Computed values

Task: estimate the ωB97M-V//ωB97X-D3(BJ) result for the gas-phase dissociation IrH(CO)3 → Ir(CO)3 + H (remark: not checked against measurements).
Answer: bond dissociation energy at 0 K 3.41 eV

Q: What does r2SCAN meta-GGA give for a Ga atom (bonded to 4 O; 3.85 Å from the defect) at an O vacancy holding two H (charge +2; as one H on metal and a hydroxyl; the missing O was bonded to 2 Ga and 1 Zn; nearest metals Ga at 1.7 Å, Ga at 1.9 Å, In at 4.0 Å, Ga at 4.0 Å and Zn at 4.2 Å) in amorphous InGaZnO4 of low density (5.24 g/cm³) (remark: not checked against measurements; a learned potential made the glass; without the cell's charged background, about 0.2 eV higher per unit of positive charge; with the core hole its sign may differ)?
A: The initial-state Ga 1s binding-energy shift (relative to its element's mean in the defect-free film) is 0.09 eV and the initial-state Ga 1s binding-energy shift (relative to the same atom without the defect) is 0.04 eV.

Task: estimate the HSE06 hybrid DFT result for O interstitial in amorphous In-Ga-Zn-O (In:Ga:Zn = 1:1:2) (site with a peroxide configuration at q = 0, O–Ga = 1.93 Å and O–In = 2.19 Å on one O, O–In = 2.07 Å and O–Zn = 2.20 Å on the other) (remark: a learned potential made the glass; not checked against measurements, and a related check on crystals missed; one site in one model).
Answer: transition level above valence band (0/-2) 1.58 eV

Task: estimate the r2SCAN+rVV10 result for Ce-alloyed polar Pca2₁ Hf$_{0.5}$Zr$_{0.5}$O$_{2}$ with Ce on 6.25% of cation sites ((001) film, biaxial strain ε = -2%, one quasi-random cation arrangement in a Hf$_{15}$Zr$_{15}$Ce$_{2}$O$_{64}$ cell).
Answer: density 8.388 g/cm³ and effective polar phonon frequency 318 cm-1

Q: What does r2SCAN meta-GGA give for Sn at the Σ5 (310)[001] symmetric tilt grain boundary in bcc Mo (substituting for Mo 1.2 Å from the boundary plane, one solute atom per 0.78 nm²) (remark: this method missed its lab check)?
A: The segregation energy from a substitutional site in bulk Mo (negative if bound) is -0.46 eV.

Q: What does optB88-vdW on rev-vdW-DF2 geometries give for an ordered monolayer of the carboxylic acid C5H10O2 (R-COOH → RCOO* + ½ H2, R = butyl) on unmodified TiN (100) surface (3.74 molecules per square nanometre, with 1 in the computational cell) (remark: not checked against measurements; noisy by about 0.05 eV)?
A: The work function of the uncoated surface is 3.20 eV.

Task: estimate the DD-r2SCAN result for a substitutional strontium impurity at the hafnium site in monoclinic HfO$_{2}$ in P2$_{1}$/c, monoclinic (μ$_{tot}$(q = -1) = 1 μB, μ$_{tot}$(q = -2) = 0 μB) (remark: one charge is never the lowest (negative U); such barriers missed their lab check, and real ones can be far lower).
Answer: classical capture barrier from the configuration-coordinate curves (electron capture at charge -1) 1.37 eV

Q: What does PBE0-D3(BJ)//ωB97X-D3(BJ) give for the gas-phase dissociative ionization e⁻ + HfH3Cl → HfH2Cl⁺ + H + 2 e⁻ (remark: not checked against measurements)?
A: The thermochemical threshold energy at 0 K is 10.61 eV.

Task: estimate the PBE0-D3(BJ)/SMD//B3LYP-D4 result for the aqueous cleavage of the Si-Si bond of SiH-Si across the dimer of a nine-atom cage cut from Si(100) and capped with H (a cluster model of silicon) by HF (3 additional explicit water molecules, 1 M etchant, direct pathway without adduct formation) (remark: this method missed its lab check; rough, as its top isn't a saddle).
Answer: Gibbs energy barrier at 25 °C (largest rise from the reactants or any minimum reached first) 102.2 kJ/mol and log10 of the Eyring rate per bond in s⁻¹ (25 °C, 1 mol/L of etchant) -5.1

Task: estimate the HSE06//r2SCAN+rVV10 result for the reaction Cl(surface) + 1/2 F2(g) → F(surface) + 1/2 Cl2(g) on Si$_{0.5}$Ge$_{0.5}$(100)(2×1) with one Cl per dimer atom, after Cl-to-F exchange of 4.9 Cl/nm² (1.23 nm² supercell) (remark: r2SCAN+rVV10 missed its lab check on metals; a rebuilt layer, which a real surface needn't reach; one random arrangement of the alloy).
Answer: mean reaction energy (from zero up to this coverage) -2.00 eV

Q: What does PBEsol ΔSCF on r2SCAN+rVV10 geometries give for an O atom (bonded to H and C, and to Ti of the surface) of intact adsorbed EtOH on bare C54-TiSi2(001) (coverage 0.64 per nm²) (remark: its lab check passed, but had no case like this; the thin slab distorts; the surface is metastable, as it has a lower form)?
A: The core-level O 1s binding energy (from the Fermi level, calibrated to one measured line) is 534.09 eV.

Task: estimate the LAK result for the O vacancy in W(110)/m-HfO$_{2}$(010)/W(110) with Δn_O = +5.6 nm⁻² (interface #2, 1.9 Å from the electrode's outermost atomic layer, first shell of 2 Hf and 1 W, 9.4×10¹³/cm²) (remark: one site in one model).
Answer: number of Bader electrons that the electrode gains from the defect 0.88

Task: estimate the DD-PBE0 result for a doubly H-occupied O vacancy in amorphous gallium zinc oxide (Ga/Zn = 1/5) (Fermi level at E$_{c}$, μ referenced to ½E[O$_{2}$] and ½E[H$_{2}$]) (remark: a learned potential made the glass; not checked against measurements).
Answer: standard deviation over sites of the formation energy (charge +2) 0.35 eV and standard deviation over sites of the formation energy (charge 0) 0.64 eV

Q: What does r2SCAN on HSE06 geometries give for a substitutional chlorine impurity at the oxygen site adjacent to an aluminum vacancy in corundum (Al$_{2}$O$_{3}$) (charge +1, spin 1/2, about C1 symmetry, nucleus: Al with 5 O at 1.77 to 2.05 Å and 1 Cl at 2.57 Å, 4.8 Å from the atom with the most spin) (remark: the ground state is unsure; the isotropic part lacks core polarization)?
A: The isotropic ²⁷Al hyperfine coupling a is -5.50 MHz and the axial ²⁷Al hyperfine coupling b (A∥ = a + 2b) is 0.64 MHz.

Task: estimate the ωB97M-V//ωB97X-D3(BJ) result for gaseous MoO2Cl2(NHMe2) (name: dichloro(dimethylamine)dioxomolybdenum).
Answer: Cl 3p share of the orbital emptied by vertical ionization 95 % and root-mean-square radius of the orbital emptied by vertical ionization 2.0 Å

Q: What does HSE06 hybrid DFT give for half-Heusler MgNiBi in F$\bar{4}$3m, cubic (remark: not checked against measurements)?
A: The Fermi surface area summed over both spins is 27.3 Å⁻², the mean Fermi velocity is 9.30 ×10⁵ m/s and the density of states at the Fermi level is 0.375 states/(eV atom).

Task: estimate the LC-ωPBE-D3(BJ)/SMD//B3LYP-D4 result for aqueous-phase rupture of the Nb–N linkage in NbO(OH)₂-NHNbO(OH)₂, a molecular model of surface-oxidised niobium nitride, by H₂O₂ whose O–O bond stays unbroken (3 additional explicit water molecules, 1 M etchant, pathway in which the metal first binds the incoming group) (remark: this method missed its lab check; the change with temperature is unreliable; rough, as its top isn't a saddle; the metal has fewer neighbors than in many solids, so may react far more easily than its film; the metal may hold too few waters; ωB97M-V's barriers on metals are below measured ones; forms with a further bridge, which can be much lower, were left out).
Answer: log10 of the Eyring rate per bond in s⁻¹ (80 °C, 1 mol/L of etchant) 7.2

Task: estimate the r2SCAN meta-GGA result for calcium-doped tetragonal ZrO$_{2}$ (space group P42/nmc) with Ca on 3.12% of its cation sites and compensating vacancies on 1.56% of its O sites (ε$_{xx}$ = ε$_{yy}$ = -2% referred to the polar phase's (111) plane, this phase's own lowest-energy orientation, one SQS realization, Zr$_{31}$CaO$_{63}$) (remark: not checked against measurements).
Answer: shortest edge of the pseudocubic cell 5.096 Å, middle edge of the pseudocubic cell 5.097 Å and longest edge of the pseudocubic cell 5.230 Å

Q: What does DFT-LDA give for antipolar orthorhombic (Pbca) ZrO2 with Ga on 6.25% of the cation sites and F on 3.12% of the anion sites (stress-free, one quasi-random Zr30Ga2O62F2 cell) (remark: not checked against measurements)?
A: The energy relative to the polar Pca21 phase is 0.6 meV per formula unit.

Task: estimate the rev-vdW-DF2//r2SCAN+rVV10 result for the reaction Hf(NEtMe)4 → Hf(NEtMe)3* + NEtMe* (dissociative adsorption) on bare Si(100)-p(2×2), buckled-dimer reconstruction (1.18 nm² supercell) (remark: r2SCAN+rVV10 missed its lab check on barriers; a higher saddle may lie on the way; a lower path may exist; crowded by its periodic images; the saddle may be that of another motion).
Answer: activation barrier (from the adsorbed state) 1.65 eV and transition-state energy (relative to the separated reactants) -2.10 eV

Q: What does r2SCAN meta-GGA give for an In atom (bonded to 5 O; 2.98 Å from the defect) at interstitial H (charge +1; as a hydroxyl; nearest metals Zn at 2.4 Å, In at 2.5 Å, In at 2.7 Å, Ga at 3.0 Å and In at 3.0 Å) in a-In–Ga–Zn–O with cation ratio In:Ga:Zn = 3:1:2 (remark: such values missed their lab check, which had only other elements; a learned potential made the glass)?
A: The quadrupole coupling C_Q of ¹¹⁵In is -187 MHz and the field-gradient asymmetry η is 0.40.

Q: What does RPBE ΔSCF on r2SCAN+rVV10 geometries give for a C atom (in C7H20NSi, which has no bond to the surface; bonded to 3 H and C; one of 2 alike) of reacted SiMe3(NEt2) (turned into C7H20NSi (with H from the slab, with no bond to the surface)) on Ru(0001), with a full layer of H in fcc hollows (coverage 0.99 per nm²) (remark: its lab check passed, but had no case like this; other products may be lower; the hole is probably overscreened in this small cell; a charge-transfer final state, so the main line may lie higher)?
A: The core-level C 1s binding energy (from the Fermi level, calibrated to one measured line) is 286.20 eV.

Q: What does LAK on r2SCAN geometries give for an O atom (bonded to 3 Zn; 3.05 Å from the defect) at an O vacancy (charge +2; the missing O was bonded to 4 Zn; nearest metals Zn at 2.2 Å, Zn at 2.3 Å, Zn at 2.5 Å, Zn at 2.6 Å and Zn at 2.7 Å) in a-In–Ga–Zn–O with cation ratio In:Ga:Zn = 1:3:6 (remark: such values missed their lab check; a learned potential made the glass; the sign means little, as η is near 1)?
A: The quadrupole coupling C_Q of ¹⁷O is 4.55 MHz.

Task: estimate the ωB97M-V//ωB97X-D3(BJ) result for ion-pair production in the gas phase (e + Fe(C$_{2}$H$_{4}$)(CO)$_{3}$ → CO⁺ + Fe(C$_{2}$H$_{4}$)(CO)$_{2}$⁻ + e) (remark: not checked against measurements; a ground state's spin is unsure; spin-contaminated).
Answer: thermochemical threshold energy at 0 K 13.89 eV

Task: estimate the r2SCAN molecular dynamics result for one impact of a neutral 25 eV He atom on pristine W(100) (normal incidence, impact parameters 1.46 and 1.59 Å to two top-layer W atoms, slab at 0 K, depth measured from the topmost host atom, positive inward) (remark: one trajectory, not a mean).
Answer: depth of the projectile (at 0.4 fs) -3.17 Å, depth of the projectile (at 2.3 fs) -2.52 Å, depth of the projectile (at 4.1 fs) -1.87 Å, depth of the projectile (at 6.1 fs) -1.22 Å, depth of the projectile (at 8 fs) -0.58 Å and depth of the projectile (at 10.2 fs) 0.07 Å

Q: What does r2SCAN meta-GGA give for a substitutional fluorine impurity at the oxygen site adjacent to a substitutional phosphorus impurity at the silicon site in α-quartz SiO$_{2}$ in P3$_{2}$21, trigonal (q = -2)?
A: The Bader charge of O (mean over 2 atoms 3.7 Å from the defect's centre) is -1.62 e, the Bader charge of O (one atom 3.8 Å from the defect's centre) is -1.61 e, the Bader charge of O (one atom 4.0 Å from the defect's centre) is -1.60 e, the Bader charge of Si (one atom 4.1 Å from the defect's centre) is 3.22 e, the Bader charge of O (one atom 4.5 Å from the defect's centre) is -1.61 e and the Bader charge of O (one atom 4.7 Å from the defect's centre) is -1.61 e.

Q: What does r2SCAN+rVV10//rev-vdW-DF2 give for Ir(cyclo[CCH2CH2CHCHCH2CH2CH])(acac) adsorbed on Ir(111) (acac: acetylacetonate) (remark: the same calculation in rev-vdW-DF2 missed its lab check)?
A: The formation energy (against Ir(s), CH4(g), H2O(g) and H2(g)) is 12.26 eV.

Task: estimate the HISS result for an interstitial O2 molecule in amorphous Ga-Zn oxide (Ga:Zn = 1:1) (at a site beside a void where it rests at charge 0 as a triplet O2 molecule, with O bonded to no metal, and O bonded to no metal) (remark: a learned potential made the glass; not checked against measurements, and a related check on crystals missed; one site in one model).
Answer: transition level below conduction band (0/-2) 1.07 eV, transition level below conduction band (0/-1) 1.15 eV and transition level below conduction band (-1/-2) 0.98 eV

Task: estimate the DFT-LDA result for P21/c-Hf$_{0.5}$Zr$_{0.5}$O$_{2}$ (ε$_{xx}$ = ε$_{yy}$ = -1% referred to the polar phase's (001) plane, this phase's own lowest-energy orientation, one SQS realization, Hf$_{16}$Zr$_{16}$O$_{64}$) (remark: not checked against measurements).
Answer: mean static permittivity (at fixed strain) 18.0, static permittivity normal to the film (at fixed strain, with its long axis along the film's normal and its twofold axis in the film's plane) 15.0, mean optical permittivity 5.17, lowest principal static permittivity (at fixed strain) 14.8, middle principal static permittivity (at fixed strain) 18.9 and highest principal static permittivity (at fixed strain) 20.2

Q: What does RPBE//rev-vdW-DF2 give for CN adsorbed on Al-terminated θ-CuAl$_{2}$(001) (supercell area of 1.46 nm²) (remark: not checked against measurements; the surface itself rearranges; at best metastable in rev-vdW-DF2; may be far too high, as forms that rebuild the surface were set aside)?
A: The mean formation energy per adsorbate (10.9 per nm², against CH4(g), NH3(g) and H2(g)) is 3.14 eV and the mean formation energy per adsorbate (12.3 per nm², against CH4(g), NH3(g) and H2(g)) is 3.26 eV.

Task: estimate the r2SCAN meta-GGA result for an unsupported 3.04-nm-thick nanosheet with (110) faces, made of NiAl in Pm$\bar{3}$m, cubic (15 ML thick) (remark: not checked against measurements).
Answer: excess energy over the bulk crystal (0 K) 0.086 eV/atom and excess energy per nominal surface area (0 K) 1.78 J/m²

Task: estimate the harmonic transition-state theory on RPBE//rev-vdW-DF2 result for the elementary step H$_{2}$O(ads) + I(ads) → HI(ads) + OH(ads) on the Al-terminated (110) surface of Al$_{3}$Ta (remark: a lower minimum lies just before the saddle).
Answer: log10 of the forward rate constant in s⁻¹ (200 °C, per site at unit coverages) 5.6, log10 of the forward rate constant in s⁻¹ (300 °C, per site at unit coverages) 6.6 and log10 of the forward rate constant in s⁻¹ (400 °C, per site at unit coverages) 7.3